DFT results

Within r2SCAN+rVV10, a T-phase (P4mm) PbTiO3 (001) layer between two grounded Ir (001) contacts (film of 16 cation layers, bottom termination TiO2, top termination PbO, face-centred cubic Ir electrodes matched to the film lattice, ideal abrupt interfaces, single-domain, P directed away from the bottom interface, planes numbered from the bottom interface) (remark: not checked against measurements) is found to have a PDOS of cation plane 13 at the Fermi level of 0.00092 per eV per cation, a PDOS of cation plane 14 at the Fermi level of 0.0022 per eV per cation, a PDOS of cation plane 15 at the Fermi level of 0.018 per eV per cation and a PDOS of cation plane 16 at the Fermi level of 0.097 per eV per cation. Within r2SCAN+rVV10, a T-phase (P4mm) KNbO3 (001) layer between two grounded V (001) contacts (16 cation planes thick, ending in NbO2 below and KO above, bcc V strained to fit the film, abrupt single-domain model, polarized away from the top interface, reached by spontaneous reversal from the opposite polarity, planes counted from the interface that the polarization points away from) (remark: not checked against measurements; the electrode is strained by up to 5.8%) is found to have a PDOS of cation plane 13 at the Fermi level of 0.0018 per eV per cation, a PDOS of cation plane 14 at the Fermi level of 0.090 per eV per cation, a PDOS of cation plane 15 at the Fermi level of 0.0026 per eV per cation and a PDOS of cation plane 16 at the Fermi level of 0.20 per eV per cation. a NiAl(001)/PbTiO3(001)/NiAl(001) capacitor (P4mm film, Ni-terminated electrodes) under short-circuit boundary conditions (16 cation-plane slab terminated by TiO2 at the bottom and PbO at the top, NiAl electrodes (CsCl structure type) strained in-plane to the film, abrupt interfaces, single domain, P up (away from the bottom interface), planes counted starting at the interface P points away from) was studied in r2SCAN+rVV10 (remark: not checked against measurements), where its PDOS of cation plane 13 at the Fermi level equals 0.0011 per eV per cation, its PDOS of cation plane 14 at the Fermi level equals 0.0056 per eV per cation, its PDOS of cation plane 15 at the Fermi level equals 0.018 per eV per cation and its PDOS of cation plane 16 at the Fermi level equals 0.15 per eV per cation.